According to r²SCAN+rVV10, the reaction Ru(EtCp)2 → C14H17Ru* + H* (by C-H scission; Ru(EtCp)2 = bis(ethylcyclopentadienyl)ruthenium) on clean TiC(100) surface (slab cell with a surface area of 1.21 nm²) (remark: crowded by its periodic images) has a partial charge of the reacting Ti atom at the transition state from Bader analysis of 1.82 e, a partial charge of the reacting C atom at the transition state from Bader analysis of -0.44 e and a partial charge of the reacting H atom at the transition state from Bader analysis of 0.20 e. According to r²SCAN+rVV10, the reaction Co(CO)3(NO) → Co(CO)3* + NO* at a full inhibitor layer of butanethiol (bound by BuSH → C4H9S* + ½ H2; 5.6 per nm²) on clean TiN(100) surface (slab cell with a surface area of 1.78 nm²) (remark: other bonds change too; the inhibitors move aside, over an unknown barrier; the reference layer relaxed to a lower form) has a partial charge of the reacting Ti atom at the transition state from Bader analysis of 1.96 e, a partial charge of the reacting Co atom at the transition state from Bader analysis of 0.73 e and a partial charge of the reacting N atom at the transition state from Bader analysis of -0.57 e.